Calculated properties

## an O vacancy with added 2 F near the interface of monoclinic HfO2(001) on amorphous SiO2, 2.5 Å into the monoclinic HfO2 from interface 1
r²SCAN results
remark: one site in one model; the same calculation in HSE06 missed its lab check
defect level (+1/0) measured from the valence band edge of monoclinic HfO2: 0.37 eV

## Pt2Si (I4/mmm), substrate-free layer, 0.4 nm thick, parallel to the (001) plane, 3 atomic layers, symmetric Si termination
PBEsol on rescaled r2SCAN geometries results
g(E_F), electronic density of states per atom at the Fermi level: 0.128 states/(eV atom)

## thermal ALD of CuAl2 on Al/Cu-terminated θ-CuAl2(101) from Cu(hfac)2, then Al(CH3)3, then H2, doses: 10 Pa for 2 s then 100 Pa for 10 s then 100 Pa for 10 s, with 5 s purges, hfac: hexafluoroacetylacetonate
a mean-field microkinetic model on r2SCAN+rVV10//rev-vdW-DF2 (worse than guessing on published processes) results
remark: this model missed its lab check; the precursor already loosens a ligand as it lands; the model has no sink for the precursor's carbon, so any that stays limits growth; saturation is unsure, as dense layers rebuild the surface; no growth of CuAl2, with solid AlF3 favoured; that may be false, as this functional puts deposition too far uphill
net Al growth per cycle at 100 °C: 0.00 atoms/nm²
net Cu growth per cycle at 100 °C: 0.00 atoms/nm²

## monoclinic ZrO2, Si–O defect pair (Si_{Zr}–O_{i}), charge -1, spin 1/2, about C1 symmetry, nucleus: Zr with 7 O at 2.08 to 2.21 Å, 3.28 Å from the atom with the most spin
PBEsol on HSE06 geometries results
remark: this charge is never the stable one; the isotropic part is numerically unsure by about 3 MHz; the isotropic part lacks core polarization
a_iso(⁹¹Zr): 5.05 MHz

## Sn_3 on ML 1T-PtSe2, lowest-lying isomer found, unreacted with the support
rev-vdW-DF2 results
remark: the same calculation in r2SCAN+rVV10 missed its lab check; the program warned about an electronic state
E_b = (E_slab + n E_atom − E_cluster/slab)/n: 2.51 eV

## the gas-phase silylation Ti(CH3)Cl3 + SiHCl3 → Ti(SiCl3)(CH3)Cl2 + HCl
transition-state theory with Eckart tunneling on r2SCAN-D4//ωB97X-D3(BJ) results
remark: not checked against measurements
log10 of the high-pressure-limit rate constant (cm³ molecule⁻¹ s⁻¹) at 100 °C: -40.9
log10 of the high-pressure-limit rate constant (cm³ molecule⁻¹ s⁻¹) at 200 °C: -35.5
log10 of the high-pressure-limit rate constant (cm³ molecule⁻¹ s⁻¹) at 300 °C: -31.9
log10 of the high-pressure-limit rate constant (cm³ molecule⁻¹ s⁻¹) at 400 °C: -29.4

## reaction MoCp(CO)2(NO)* → Mo(cyclo[CCHCHCHCH])(CO)2(NO)* + H* on Mo(321) precovered with 10.8 O per nm², slab area 1.67 × 10⁻¹⁴ cm² per cell
harmonic transition-state theory on r2SCAN+rVV10//rev-vdW-DF2 results
remark: the same calculation in rev-vdW-DF2 missed its lab check on clean surfaces' barriers; the barrier may be too high, as the path starts above the reactants' lowest state; may be too fast, as any rise to the separated fragments isn't counted
log10(k_f/s⁻¹) at 200 °C: -7.6
log10(k_f/s⁻¹) at 300 °C: -4.1
log10(k_f/s⁻¹) at 400 °C: -1.5
log10 of the reactive sticking probability at 300 °C, assuming no blocking by the layer: 0.0

## rhombohedral perovskite AlLaO3, As at the La position
r2SCAN with HSE06 band edges results
remark: a further charge may be stable
q_max (stable charge states): 2 e
lowest thermodynamically stable charge state: -2 e

## ordered Hf0.5Zr0.5O2 (Pc), La–Sr defect pair (La_{Zr}–Sr_{Hf}), ordered alloy, lowest-energy configuration for each charge state
DD-r2SCAN results
remark: the pair may not be bound; its two charges lie on unlike sites or axes; not checked against measurements
(1-/3-) thermodynamic transition level above the valence band edge: 1.75 eV
∂(ε(-1/-3) − E_VBM)/∂P: 5 meV/GPa
pressure coefficient of the energy separation from the (-1/-3) level up to the CBM: 8 meV/GPa

## a-InGaZnO4 at a low density of 5.53 g/cm³, O atom (of a hydroxyl; neighbours Ga at 1.91 Å (which has 4 O), In at 2.08 Å (5 O); H at 0.989 Å; 0.99 Å from the defect) at interstitial H (charge +1; as a hydroxyl; nearest metals Ga at 2.4 Å, Ga at 2.5 Å, In at 2.7 Å, Ga at 2.8 Å and In at 3.5 Å)
r2SCAN with a full core hole results
remark: such values missed their lab check; a learned potential made the glass
O K-edge NEXAFS onset shift referenced to the same atom without the defect: 1.44 eV
change in oxygen K-edge X-ray absorption centroid energy from that of the same atom without the defect: 0.96 eV

## aqueous-phase reaction between Si(NH2)(OSiH3)2(NHSiH3) and H2O2 forming SiH3(NH2) and Si(NH2)(OOH)(OSiH3)2, in pure water, 1 M undissociated molecules, continuum solvation only
ωB97M-V/SMD//B3LYP-D4 results
remark: checked against only a few measurements
reaction Gibbs energy Δ_rG at 25 °C: -14.5 kJ/mol
electronic energy change of the reaction: -11.9 kJ/mol

## reaction SiH3CH3* → SiH2CH3* + H* on Si-terminated C54-TiSi2(111) precovered with 3.9 (Cp) per nm², slab area 1.82 × 10⁻¹⁴ cm² per cell
harmonic transition-state theory on rev-vdW-DF2 results
remark: this method missed its lab check on clean surfaces' barriers; the layer has a lower arrangement that the search missed
log10(k_f/s⁻¹) at 200 °C: 2.0
log10(k_f/s⁻¹) at 300 °C: 3.4
log10(k_f/s⁻¹) at 400 °C: 4.5
log10 of the reactive sticking probability at 300 °C, assuming no blocking by the layer: -9.1

## hydroxylated (101) face of α-cristobalite SiO2 with 4.9 OH nm⁻² present as single silanols, band of the antisymmetric O-C stretch of CH bonded to two O (mixed with the bend of CH bonded to two O; one mode per cell) at the reacting site after the step O-Ru(C5H5)* + HCOOH → O-Ru(O2CH)* + CpH (earlier: RuCp2 binds at O-H and loses Cp as CpH), computational cell 1.6 nm² in area
GGA-PBEsol results
remark: not checked against measurements; the product may have lower forms
IR band intensity per simulation cell (electric field along the surface normal): 0.2 km/mol

## In-Ga-O in the amorphous phase (In:Ga at. ratio 2:1), Ga atom (bonded to 4 O; 2.70 Å from the defect) at interstitial H (charge +1; as a hydroxyl; nearest metals In at 2.3 Å, Ga at 2.4 Å, Ga at 2.7 Å, In at 3.0 Å and In at 3.2 Å)
HSE06 on r2SCAN geometries results
remark: such values missed their lab check; a learned potential made the glass
nuclear quadrupole coupling constant C_Q of ⁷¹Ga: -20.2 MHz

## In-Zn-O in the amorphous phase (In:Zn at. ratio 1:5), 12 In atoms, pristine structure from quench run 3
r²SCAN results
remark: not checked against measurements; a learned potential made the glass
mean In 1s core-level binding-energy shift in the initial-state approximation for the 6 sites bonded to 5 O, with respect to the mean of all In sites: 0.27 eV
mean In 1s core-level binding-energy shift in the initial-state approximation for the 6 sites bonded to 6 O, with respect to the mean of all In sites: -0.27 eV

## the product complex of the gas-phase silylation MoH2Cp2 + Si2Cl6 → MoH(SiCl3)Cp2 + SiHCl3, singlet
ωB97X-D3(BJ) results
ΔS with respect to the free reactants at 298 K and 1 bar: -171.3 J/(mol K)
Hirshfeld fragment charge (first reactant): 0.23 e

## bare Ir(111) slab, Cl atom (bonded to 3 Ir of the surface; one of 2 alike) of the adsorbed product of the step WCl4* → WCl3* + Cl* (earlier: WCl5 dissociates at its bond to Cl), 0.98 nm⁻² coverage
r2SCAN on r2SCAN+rVV10 geometries results
remark: the product may have lower forms
atoms-in-molecules (AIM) charge on Cl in the ground state: -0.36 e
Bader charge on Cl in the core-hole state, including the charge of the hole: 0.02 e
increase in the adsorbate's Bader electron population with the core hole (an overestimate of the charge transfer): 0.70

## In-Zn-O in the amorphous phase (In:Zn at. ratio 2:1), O atom (bonded to 3 In; 1.58 Å from the defect) at interstitial H (charge -1; as a hydroxyl; nearest metals In at 2.5 Å, Zn at 2.5 Å, In at 2.6 Å, In at 2.7 Å and In at 3.0 Å)
r²SCAN results
remark: not checked against measurements; a learned potential made the glass; it may ionize in a larger cell; metals trap two of the electrons, and in HSE06 such forms are almost never as stable as charge +1; without the cell's charged background, about 0.2 eV higher per unit of positive charge; with the core hole its sign may differ
initial-state chemical shift of the O 1s binding energy from its mean in the defect-free film: -0.11 eV
initial-state contribution to the O 1s binding energy shift, referenced to the same atom with no defect present: 0.07 eV

## amorphous In2O3, nearest metal to an H on metal at interstitial H (charge -1)
LAK ΔSCF on r2SCAN geometries results
remark: not checked against measurements; a learned potential made the glass; some sites aren't minima in HSE06; some sites include a lasting rearrangement of the glass; most sites probably have a lower form
1σ spread of the In 3d core-level binding-energy shift over 28 sites where that atom is In: 0.22 eV

## AlN, Si–vacancy defect pair (Si_{Al}–V_{N}), charge -3, spin 1/2, about Cs symmetry, nucleus: Al with 4 N at 1.83 to 2.03 Å, 2.77 Å from the atom with the most spin
PBEsol on HSE06 geometries results
remark: the sign means little, as η is near 1
e²qQ/h of ²⁷Al: 8.65 MHz

## reactant complex of the gas-phase oxidative addition Rh(C2H4)Cp + HBr → RhH(C2H4)CpBr, spin-zero state
PBE0-D3(BJ)//ωB97X-D3(BJ) results
remark: not checked against measurements
relative enthalpy at 298 K (vs. separated reactants): -58.6 kJ/mol

## bare Cu(111), band of the C-O stretch of CO bonded to Mo (the lower in wavenumber of 2 such; 4 modes per cell) at the reacting site after the step Mo(CO)6 → Mo(CO)5* + CO*, 0.9 nm² cell
GGA-PBEsol results
remark: the product may have lower forms
average length of the stretching bonds: 1.160 Å

## gas-phase dissociation Hf(OMe)4(py) → Hf(OMe)3(py) + OCH3, py: pyridine
B2GP-PLYP-D3(BJ)//ωB97X-D3(BJ) results
remark: not checked against measurements
bond cleavage energy at 0 K: 4.50 eV

## In adatom on Rh(100)
transition-state theory on r2SCAN+rVV10 results
remark: this method missed its lab check on barriers; the program warned about an electronic state
adatom hop rate per path along the easy diffusion direction at 25 °C: 1700 s⁻¹
adatom hop rate per path along the easy diffusion direction at 100 °C: 130000 s⁻¹
adatom hop rate per path along the easy diffusion direction at 250 °C: 1.7e+07 s⁻¹
adatom hop rate per path along the easy diffusion direction at 400 °C: 2.6e+08 s⁻¹

## amorphous Ga-Zn oxide (Ga:Zn = 2:1), Zn atom (bonded to 4 O; 3.35 Å from the defect) at interstitial H (charge -1; as a hydroxyl; nearest metals Ga at 2.4 Å, Zn at 2.7 Å, Ga at 2.8 Å, Ga at 3.0 Å and Ga at 3.0 Å)
r²SCAN results
remark: not checked against measurements; a learned potential made the glass; metals trap two of the electrons; without the cell's charged background, about 0.2 eV higher per unit of positive charge; with the core hole its sign may differ
initial-state chemical shift of the Zn 1s binding energy from its mean in the defect-free film: -0.47 eV
initial-state contribution to the Zn 1s binding energy shift, referenced to the same atom with no defect present: -0.01 eV

## slab model of the orthorhombic Pca21 ZrO2 (001) surface (free-standing, 6 cation layers), polarization along c, 1×2 cell, OH⁻-capped positive face and H⁺-capped negative face with 2 of each per cell, 1 Ti replacing Zr per 53 Å² cell, dopants at the film center
r2SCAN+rVV10 results
remark: not checked against measurements
mean Δ bond vector, doped vs undoped, cation layer 1 from the positive end of the polarization: 0.01 Å
mean Δ bond vector, doped vs undoped, cation layer 2 from the positive end of the polarization: 0.01 Å
mean Δ bond vector, doped vs undoped, cation layer 3 from the positive end of the polarization: 0.04 Å
mean Δ bond vector, doped vs undoped, cation layer 4 from the positive end of the polarization: 0.08 Å
mean Δ bond vector, doped vs undoped, cation layer 5 from the positive end of the polarization: 0.04 Å
mean Δ bond vector, doped vs undoped, cation layer 6 from the positive end of the polarization: 0.03 Å

## near-interface In_P in the pseudomorphic In0.5Ga0.5As/InP(001) heterostructure, 8.1 Å into the InP from interface 1, at a site bonded to 4 In, Fermi level at the VBM of In0.5Ga0.5As, against tetragonal In and black P
HISS results
remark: one site in one model; not converged with the cell's size; a hybrid's energy for a metal is a doubtful reference; not checked against measurements
E^f (q = +2): 3.04 eV

## Mg at the coincidence interface of Mo(110) with TiN(001), one solute atom per 0.84 nm², matched at 12:10 surface cells, rotated by 26.2°, TiN strained by -1.9% and -4.1%
r²SCAN results
remark: not checked against measurements; an idealized interface, with no sites tried inside the TiN
E_seg,min (from a bulk Mo substitutional site, negative if bound): -0.64 eV

## V-doped Ge (Fd-3m, 3.4×10²⁰ cm⁻³, 0.781 at.% substitutional V), non-SOC calculation, ordered array of neutral impurities, host at its undoped r2SCAN lattice constants, conduction band edge defined at L
LAK on r2SCAN geometries results
remark: the same calculation in HSE06 missed its lab check
calculated change in the gap between the host-like VBM and CBM on doping: 0.074 eV

## NO adsorbed on Ru(0001) precovered with 1.3 dmbd per nm², 1.59 nm² cell, dmbd: 2,3-dimethylbutadiene
rev-vdW-DF2 results
remark: this method missed its lab check on clean surfaces
ΔE_ads (negative for stable adsorption): -3.00 eV

## Sb_4/Ge(100)-p(2×2), clean, asymmetric dimers, lowest-energy flat-lying configuration
r2SCAN+rVV10 results
shortest Sb-Sb distance in the cluster: 2.89 Å
minimum distance to surface Ge atoms: 2.67 Å
cluster charge by Bader (QTAIM) partitioning: 0.12 e
net Hirshfeld spin moment of the cluster: 0.0 μ_B
binding energy of the cluster to the surface, relative to the free cluster in the same frozen geometry (positive if bound): 5.85 eV

## BP:O (F-43m, [O] = 2.7×10²¹ cm⁻³, 6.25% of the P sublattice), neutral dopants in a periodic supercell, lattice constants fixed at the undoped r2SCAN values, 3m site symmetry, without SOC
TASK on r2SCAN geometries results
remark: not checked against measurements; one dopant per cell can't show mixed charge states
host-band free-carrier count per dopant: 0.00